First-principles data

rev-vdW-DF2 gives EtOH adsorbed on bare Ni(100) (coverage 1.04 per nm², intact) a shortest bond from adsorbate O to surface Ni of 2.15 Å.